DFT results

K3SeO4H in P-43m by DFT-PBEsol → C44 17.03 GPa, VRH Poisson's ratio 0.271, polycrystalline longitudinal sound velocity 4.247 km s⁻¹, transverse sound velocity vt of the polycrystalline aggregate 2.382 km s⁻¹, Debye temperature ΘD from the average sound velocity 295.0 K
RbNiSe2 in I-4m2 by PET-OMat-S (machine-learned potential) → C44 19.41 GPa, VRH Poisson's ratio 0.278, polycrystalline longitudinal sound velocity 3.432 km s⁻¹, transverse sound velocity vt of the polycrystalline aggregate 1.905 km s⁻¹, Debye temperature ΘD from the average sound velocity 213.9 K
HfCdSb in P4/nmm by PET-OMat-S (machine-learned potential) → C44 32.15 GPa, VRH Poisson's ratio 0.314, polycrystalline longitudinal sound velocity 3.361 km s⁻¹, transverse sound velocity vt of the polycrystalline aggregate 1.751 km s⁻¹, Debye temperature ΘD from the average sound velocity 202.2 K
Cu2V3 in I4/mmm by PET-MAD-S 1.6 (machine-learned potential) → C44 65.51 GPa, VRH Poisson's ratio 0.343, polycrystalline longitudinal sound velocity 5.705 km s⁻¹, transverse sound velocity vt of the polycrystalline aggregate 2.790 km s⁻¹, Debye temperature ΘD from the average sound velocity 401.6 K
Al2Ag4TiSc in P4/mmm by PET-OMat-S (machine-learned potential) → C44 62.03 GPa, VRH Poisson's ratio 0.370, polycrystalline longitudinal sound velocity 4.497 km s⁻¹, transverse sound velocity vt of the polycrystalline aggregate 2.041 km s⁻¹, Debye temperature ΘD from the average sound velocity 264.7 K
SrSi4O9 in P-6c2 by rigid-ion Morse (force field) → C44 4.63 GPa, maximum phonon frequency at Γ (simulation cell) 1052 cm-1, VRH Poisson's ratio 0.396, polycrystalline longitudinal sound velocity 6.961 km s⁻¹, transverse sound velocity vt of the polycrystalline aggregate 2.888 km s⁻¹, Debye temperature ΘD from the average sound velocity 417.5 K
ZrW2N3 in R32 by PET-MAD-S 1.6 (machine-learned potential) → C44 171.4 GPa, VRH Poisson's ratio 0.245, polycrystalline longitudinal sound velocity 6.525 km s⁻¹, transverse sound velocity vt of the polycrystalline aggregate 3.791 km s⁻¹, Debye temperature ΘD from the average sound velocity 567.6 K
TiAlSiN in P63mc by MACE-MPA-0 (machine-learned potential) (remark: doubtful: it relaxed to a cell whose proportions differ from the given one's by over 8%) → C44 11.88 GPa, VRH Poisson's ratio 0.398